First-principles data

When Zr4NiP (space group P4/mcc) (crystal structure from r2SCAN) is calculated with r²SCAN + SOC, the ⟨vF⟩ is 2.77 ×10⁵ m/s. We ran B2GP-PLYP-D3(BJ)//ωB97X-D3(BJ) on the gas-phase dissociative electron attachment e⁻ + ZnMe(NEt2) → Zn(NEt2)⁻ + CH3 (remark: not checked against measurements) and found that its thermochemical threshold at 0 K is 1.93 eV. We ran RPBE + harmonic transition-state theory on rescaled r²SCAN geometries and vibrations on one additional O atom incorporated in an amorphous TiN matrix (mean across supercells, quantum tunneling not included) (remark: not checked against measurements; a most stable site has a host atom moved to another place, and a lower one may have been missed; leaves out a cell with no converged saddle; for H in metallic glasses such barriers are mostly above the measured ones; a learned potential made the glass; may be off by several orders of magnitude) and found that its decadic logarithm of the 25 °C diffusion constant in m²/s is -63.3, its decadic logarithm of the 100 °C diffusion constant in m²/s is -51.9 and its decadic logarithm of the 400 °C diffusion constant in m²/s is -31.9. We ran rev-vdW-DF2 on atomic F adsorbed on bare RuAl(110) (coverage 1.00 per nm²) (remark: the same calculation in r2SCAN+rVV10 missed its lab check) and found that its E_slab+ads − E_slab − E_ads,free is -4.74 eV and its adsorption energy relative to ½ F2 is -3.56 eV.